{"formula": "the gas-phase ligand exchange RhHCl2 + AlH3 → RhH2Cl + AlH2Cl", "xc": "collision theory for hard spheres 5 Å across", "remark": "not checked against measurements; no saddle was found, and the real rate may be far lower; needs a change of spin, so may be far slower", "log₁₀ k_∞ at 100 °C (upper limit, singlet PES, k_∞ in cm³ molec⁻¹ s⁻¹)": -9.4, "log₁₀ k_∞ at 200 °C (upper limit, singlet PES, k_∞ in cm³ molec⁻¹ s⁻¹)": -9.3, "log₁₀ k_∞ at 300 °C (upper limit, singlet PES, k_∞ in cm³ molec⁻¹ s⁻¹)": -9.3, "log₁₀ k_∞ at 400 °C (upper limit, singlet PES, k_∞ in cm³ molec⁻¹ s⁻¹)": -9.2}
{"formula": "homogeneous gas reaction in which HfH2F2 and BH3 swap ligands to yield HfH3F and BH2F", "xc": "collision-limit rate theory on PW6B95-D3(BJ)//ωB97X-D3(BJ)", "remark": "not checked against measurements; no saddle was found, and the real rate may be far lower; the pair may be trapped as a complex", "base-10 logarithm of an upper limit to the limiting high-pressure rate constant k_∞ in cm³ molecule⁻¹ s⁻¹ at 100 °C": -21.5, "base-10 logarithm of an upper limit to the limiting high-pressure rate constant k_∞ in cm³ molecule⁻¹ s⁻¹ at 200 °C": -18.8, "base-10 logarithm of an upper limit to the limiting high-pressure rate constant k_∞ in cm³ molecule⁻¹ s⁻¹ at 300 °C": -17.1, "base-10 logarithm of an upper limit to the limiting high-pressure rate constant k_∞ in cm³ molecule⁻¹ s⁻¹ at 400 °C": -15.8}
{"formula": "homogeneous gas reaction in which CuI and SiH2Cl2 swap ligands to yield CuH and SiHCl2I", "xc": "collision-limit rate theory on PW6B95-D3(BJ)//ωB97X-D3(BJ)", "remark": "not checked against measurements; no saddle was found, and the real rate may be far lower; a second search found a slower path, over a saddle", "base-10 logarithm of an upper limit to the limiting high-pressure rate constant k_∞ in cm³ molecule⁻¹ s⁻¹ at 100 °C": -22.1, "base-10 logarithm of an upper limit to the limiting high-pressure rate constant k_∞ in cm³ molecule⁻¹ s⁻¹ at 200 °C": -19.4, "base-10 logarithm of an upper limit to the limiting high-pressure rate constant k_∞ in cm³ molecule⁻¹ s⁻¹ at 300 °C": -17.7, "base-10 logarithm of an upper limit to the limiting high-pressure rate constant k_∞ in cm³ molecule⁻¹ s⁻¹ at 400 °C": -16.4}
{"formula": "gas-phase oxidative addition Rh(acac) + Cl2 → Rh(acac)Cl2", "case": "acac: acetylacetonate", "xc": "collision theory for hard spheres 5 Å across", "remark": "not checked against measurements; no saddle was found, and the real rate may be far lower; may be far slower at low pressure", "base-10 logarithm of an upper limit to the limiting high-pressure rate constant k_∞ in cm³ molecule⁻¹ s⁻¹ at 100 °C": -9.5, "base-10 logarithm of an upper limit to the limiting high-pressure rate constant k_∞ in cm³ molecule⁻¹ s⁻¹ at 200 °C": -9.5, "base-10 logarithm of an upper limit to the limiting high-pressure rate constant k_∞ in cm³ molecule⁻¹ s⁻¹ at 300 °C": -9.4, "base-10 logarithm of an upper limit to the limiting high-pressure rate constant k_∞ in cm³ molecule⁻¹ s⁻¹ at 400 °C": -9.4}
{"formula": "the gas-phase ligand exchange AlHCl2 + BH3 → AlH2Cl + BH2Cl", "xc": "collision-limit rate theory on CCSD(T)//ωB97X-D3(BJ)", "remark": "not checked against measurements; no saddle was found, and the real rate may be far lower; the pair may be trapped as a complex", "base-10 logarithm of an upper limit to the limiting high-pressure rate constant k_∞ in cm³ molecule⁻¹ s⁻¹ at 100 °C": -17.3, "base-10 logarithm of an upper limit to the limiting high-pressure rate constant k_∞ in cm³ molecule⁻¹ s⁻¹ at 200 °C": -15.4, "base-10 logarithm of an upper limit to the limiting high-pressure rate constant k_∞ in cm³ molecule⁻¹ s⁻¹ at 300 °C": -14.2, "base-10 logarithm of an upper limit to the limiting high-pressure rate constant k_∞ in cm³ molecule⁻¹ s⁻¹ at 400 °C": -13.4}